Calculated properties

1. a-GaZnO (Ga:Zn = 2:1), O atom (bonded to 2 Ga and 2 Zn; 3.00 Å from the defect) at an O vacancy (charge +2; the missing O was bonded to 2 Ga and 1 Zn; nearest metals Ga at 1.9 Å, Ga at 2.0 Å, Zn at 2.0 Å, Zn at 3.2 Å and Ga at 3.3 Å): HSE06 on r²SCAN geometries (remark: such values missed their lab check; a learned potential made the glass; includes a lasting rearrangement of the glass; the sign means little, as η is near 1) electric quadrupole coupling constant C_Q of the O-17 nucleus -2.12 MHz
2. a-InGaZnO (In:Ga:Zn = 3:2:1), O atom (bonded to 2 In, 1 Ga and 1 Zn; 3.05 Å from the defect) at an O vacancy holding one H (charge +1; as H on metal; the missing O was bonded to 1 In and 2 Ga; nearest metals Ga at 1.7 Å, Ga at 2.1 Å, In at 2.5 Å, Ga at 3.0 Å and Zn at 3.6 Å): HSE06 on r²SCAN geometries (remark: such values missed their lab check; a learned potential made the glass; the sign means little, as η is near 1) electric quadrupole coupling constant C_Q of the O-17 nucleus 2.16 MHz
3. a-InZnO (In:Zn = 5:1), O atom (bonded to 3 In; 3.49 Å from the defect) at an O vacancy (charge +2; the missing O was bonded to 3 In; nearest metals In at 1.9 Å, In at 2.1 Å, In at 3.0 Å, In at 3.6 Å and In at 3.7 Å): r2SCAN (remark: such values missed their lab check; a learned potential made the glass; includes a lasting rearrangement of the glass) electric quadrupole coupling constant C_Q of the O-17 nucleus 5.98 MHz, quadrupole asymmetry parameter η 0.47
4. a-InGaO (In:Ga = 1:2), O atom (bonded to 2 In and 1 Ga; 3.44 Å from the defect) at an O vacancy holding one H (charge -1; as H on metal; the missing O was bonded to 3 Ga; nearest metals Ga at 2.0 Å, Ga at 2.0 Å, Ga at 2.6 Å, In at 3.2 Å and Ga at 3.3 Å): HSE06 on r²SCAN geometries (remark: such values missed their lab check; a learned potential made the glass; metals trap two of the electrons, and in HSE06 such forms are almost never as stable as charge +1) electric quadrupole coupling constant C_Q of the O-17 nucleus 5.59 MHz